DFT results

Al3PAs2 (No. 186) ([1-100] axis strained uniaxially by -3%) was studied in PET-OMAD-S+D3(BJ) (machine-learned potential), where its energy relative to the unstrained cell equals 6.094 meV/atom and its uniaxial stress, positive in tension equals -3.032 GPa.
Within MACE-MPA-0 (machine-learned potential), hexagonal Co3N ([0001] axis strained uniaxially by -0.75%) is found to have an energy relative to the unstrained cell of 0.374 meV/atom and a uniaxial stress, positive in tension of -1.706 GPa.
Within PBEsol, SnB2TiO6 (No. 148) ((11-20)-plane biaxial strain: +0.8%) is found to have an energy relative to the unstrained cell of 0.959 meV/atom and a mean in-plane stress, positive in tension of 1.724 GPa.
Within r²SCAN+D3(BJ), Na2Pd3O4 (No. 71) ([001] axis strained uniaxially by -2%) is found to have an energy relative to the unstrained cell of 1.914 meV/atom and a uniaxial stress, positive in tension of -2.604 GPa.
Within r²SCAN, V2MoO8 (Cmm2) (+2% uniaxial strain along [001]) is found to have an energy relative to the unstrained cell of 0.527 meV/atom and a uniaxial stress, positive in tension of 0.600 GPa.
Within SevenNet-0 (machine-learned potential), Cu2HgSnSe2Te2 (No. 42) ([010] axis strained uniaxially by +0.5%) is found to have an energy relative to the unstrained cell of 0.062 meV/atom and a uniaxial stress, positive in tension of 0.134 GPa.
Al6Si5 (No. 167) ((0001)-plane biaxial strain: -2.4%) was studied in PBEsol, where its energy relative to the unstrained cell equals 10.90 meV/atom and its mean in-plane stress, positive in tension equals -3.897 GPa.
Within PET-MAD-S 1.6 (machine-learned potential), Mg3Zr2 (No. 166) ((0001)-plane biaxial strain: +3%) is found to have an energy relative to the unstrained cell of 13.54 meV/atom and a mean in-plane stress, positive in tension of 3.047 GPa.
SiC (No. 12) (-3.6% [100] uniaxial strain, lateral dimensions fixed) was studied in PBEsol, where its energy relative to the unstrained cell equals 19.63 meV/atom and its uniaxial stress, positive in tension equals -16.51 GPa.
beta-MoSi2 (P6222) (-1.2% biaxial strain in the (10-10) plane) was studied in PBEsol, where its energy relative to the unstrained cell equals 6.319 meV/atom and its mean in-plane stress, positive in tension equals -6.492 GPa.
10H-ZnS (P63mc) (-0.75% biaxial strain in the (11-20) plane) was studied in Stillinger-Weber (force field), where its energy relative to the unstrained cell equals 0.688 meV/atom and its mean in-plane stress, positive in tension equals -0.766 GPa.
Ga5PAs3Sb (No. 160) ([11-20] axis strained uniaxially by +2.25%) was studied in AM05, where its energy relative to the unstrained cell equals 3.419 meV/atom and its uniaxial stress, positive in tension equals 2.077 GPa.
CsKAg2O4 (No. 5) ((001)-plane biaxial strain: -2%) was studied in SCAN+rVV10, where its energy relative to the unstrained cell equals 3.286 meV/atom and its mean in-plane stress, positive in tension equals -1.091 GPa.
Within LDA, Cs2TlVSe4 (No. 121) ([110] axis strained uniaxially by -0.75%) is found to have an energy relative to the unstrained cell of 0.010 meV/atom and a uniaxial stress, positive in tension of -0.004 GPa.
rhombohedral Al4C3 (under biaxial strain of -3% in the (10-10) plane, other dimensions fixed) was studied in PBEsol, where its energy relative to the unstrained cell equals 28.48 meV/atom and its mean in-plane stress, positive in tension equals -13.86 GPa.
VMnAl2 (No. 216) (-3% [110] uniaxial strain, lateral dimensions fixed) was studied in HISS, where its energy relative to the unstrained cell equals 5.732 meV/atom and its uniaxial stress, positive in tension equals -7.637 GPa.
w-BN (+2.25% shear, axes [11-20] and [1-100]) was studied in r²SCAN, where its energy relative to the unstrained cell equals 3.920 meV/atom and its shear stress equals 9.467 GPa.
Within PET-OMAD-S (machine-learned potential), rocksaline MgMoN2 ([0001] axis strained uniaxially by -1%) is found to have an energy relative to the unstrained cell of 1.687 meV/atom and a uniaxial stress, positive in tension of -5.658 GPa.
Within Stillinger-Weber (force field), ordered ZnS0.75Te0.25 (No. 160) ([0001] axis strained uniaxially by -4.5%) is found to have an energy relative to the unstrained cell of 15.16 meV/atom and a uniaxial stress, positive in tension of -4.941 GPa.
Within LDA, alpha-AgAlO2 ((0001)-plane biaxial strain: +0.5%) is found to have an energy relative to the unstrained cell of 0.477 meV/atom and a mean in-plane stress, positive in tension of 1.936 GPa.
cubic SrTiO3 (Pm-3m) (+2.25% shear strain between [110] and [001]) was studied in PBEsol, where its energy relative to the unstrained cell equals 2.158 meV/atom and its shear stress equals 2.573 GPa.
Within LDA, ordered Hf0.75Zr0.25O2 (No. 115) ((100)-plane biaxial strain: -2.25%) is found to have an energy relative to the unstrained cell of 12.82 meV/atom and a mean in-plane stress, positive in tension of -8.763 GPa.
ordered Mg0.6Zn0.4O (No. 12) ((010)-plane biaxial strain: +0.75%) was studied in r²SCAN, where its energy relative to the unstrained cell equals 1.232 meV/atom and its mean in-plane stress, positive in tension equals 2.757 GPa.
Within Tersoff (force field), ordered Ge0.25Si0.75 (No. 122) ([100] axis strained uniaxially by +3%) is found to have an energy relative to the unstrained cell of 5.749 meV/atom and a uniaxial stress, positive in tension of 3.007 GPa.